{"formula": "VF₅", "sg": "#79", "xc": "HSE", "calculated energy band gap [eV]": 5.24}
{"formula": "J-phase Y₄Si₂O₇N₂", "xc": "r²SCAN", "mean atomic volume [Å³/atom]": 13.4}
{"formula": "(0001) Ba₁₂Br₅F₁₉ surface", "sg": "#189", "xc": "r²SCAN", "surface energy σ [J/m2]": 0.50}
{"formula": "In2N", "sg": "P-3m1", "xc": "r²SCAN+rVV10", "mean atomic volume [Å³/atom]": 19.6}
{"formula": "Sr₃SnTe₄", "sg": "#160", "xc": "HSE", "calculated energy band gap [eV]": 1.18}
{"formula": "Li14Pt5B10C10", "sg": "P3m1", "xc": "r²SCAN+D4", "ΔHf [eV atom⁻¹]": -0.46}
{"formula": "Ca₃YSn₈P₈", "sg": "#166", "xc": "r²SCAN", "magnetization M [μB/atom]": 0.00}
{"formula": "BiVO₄", "sg": "#142", "xc": "HSE", "calculated energy band gap [eV]": 4.06}
{"formula": "YCu₄Be", "sg": "#187", "xc": "r²SCAN", "K0 [GPa]": 120}
{"formula": "In₂Mo₃O₁₂", "sg": "#15", "xc": "r²SCAN", "magnetization M [μB/atom]": 0.00}
{"formula": "Li₃BiZn₂O₆", "sg": "#151", "xc": "r²SCAN+rVV10", "density [g cm⁻³]": 6.37, "formation energy ΔEcp relative to the most competing phases [meV atom⁻¹]": 12, "cohesion energy [eV atom⁻¹]": 4.01}
{"formula": "(101) CuMgAsO₄ surface", "sg": "#63", "xc": "r²SCAN", "surface energy σ [J/m2]": 0.59}
{"formula": "Y6AuTe5", "sg": "P-3m1", "case": "(01-14) surface", "xc": "r²SCAN", "remark": "on (01−14), next to Au and Y", "H₂ dissociated-state energy with the fragments next to each other (r2SCAN meta-GGA) [eV]": -0.73}
{"formula": "NiPS3", "sg": "C2/m", "xc": "r²SCAN+rVV10", "magnetization M [μB/atom]": 0.00}
{"formula": "(118) CdBe₄Te₅ surface", "sg": "#119", "xc": "r²SCAN+rVV10", "surface energy σ [J/m2]": 0.60}
{"formula": "Zn₄Fe₂Al₃Ta₃N₁₂", "sg": "#7", "xc": "r²SCAN", "site magnetic moment (max.) [Bohr magnetons]": 3.31, "saturation magnetization [T]": 0.00, "E(lowest non-FM order) − E(FM) [meV per magnetic atom]": -40}
{"formula": "YbIr₃Ge₂", "sg": "#74", "xc": "r²SCAN", "mean atomic volume [Å³/atom]": 17.0}
{"formula": "Pb2InTe2Br", "sg": "P21/m", "xc": "r²SCAN+rVV10", "ΔHf [eV atom⁻¹]": -0.54}
{"formula": "LaBe₃N₃", "sg": "#223", "xc": "r²SCAN", "magnetization M [μB/atom]": 0.00}
{"formula": "Ti2Si", "sg": "I4/mcm", "xc": "r²SCAN", "K0 [GPa]": 149}
{"formula": "(010) TlNb₃O₈ surface", "sg": "#71", "case": "against: water", "xc": "r²SCAN", "ionization energy (IE) calculated with a semilocal XC functional [eV]": 5.95, "CBM depth below vacuum (semi-local functional) [eV]": 3.44}
{"formula": "GeF₂", "sg": "#62", "case": "start: r²SCAN", "xc": "G0W0 from r²SCAN", "minimum direct G0W0 band gap (r2SCAN starting point) [eV]": 7.24, "r2SCAN-based G0W0 direct–fundamental gap difference [eV]": 0.27}
{"formula": "(0001) Ba₇Ga₃ surface", "sg": "#186", "xc": "RPBE", "remark": "relaxed again to a volume 9% larger than its try's", "RPBE adsorption energy of N [eV]": -1.18}
{"formula": "Tl₄Nb₄O₁₃", "sg": "#216", "xc": "r²SCAN", "magnetization M [μB/atom]": 0.10}
{"formula": "(101) BaCdO₂ surface", "sg": "#62", "xc": "r²SCAN", "surface energy σ [J/m2]": 0.78}
{"formula": "ZnAlPSe", "sg": "#160", "case": "start: r²SCAN", "xc": "GW (G0W0 from r²SCAN)", "calculated energy band gap [eV]": 3.12}
{"formula": "(0001) TlPa₃O₈ surface", "sg": "#194", "xc": "r²SCAN+rVV10", "surface energy σ [J/m2]": 0.37}
{"formula": "Ti₃GeO₈", "sg": "#115", "xc": "r²SCAN+U", "magnetization M [μB/atom]": 0.00}
{"formula": "CoZrO₄", "sg": "#13", "case": "neutral O-site vacancy (VO), O-rich", "xc": "r²SCAN", "formation enthalpy [eV]": 1.50}
{"formula": "Co₂NiSn₃", "sg": "#65", "xc": "r²SCAN", "ΔHf [eV atom⁻¹]": -0.03}
{"formula": "ThAl₂", "sg": "#141", "xc": "r²SCAN", "spin polarization of the current (negative for minority spin) [%]": 0.00, "minimum plasma frequency over all directions [eV]": 1.48, "maximum plasma frequency over all directions [eV]": 1.63, "ρλ [10⁻¹⁶ Ω m²]": 102.6, "ρ × λ (best axis) [10⁻¹⁶ Ω m²]": 98.2, "product of bulk resistivity and mean free path along the least favourable axis [10⁻¹⁶ Ω m²]": 112.6}
{"formula": "ordered GeTe₀.₂₅Se₀.₇₅", "sg": "#160", "case": "neutral Se-site vacancy (VSe)", "xc": "r²SCAN+rVV10", "vacancy-induced change in total magnetic moment [Bohr magnetons]": 0.00}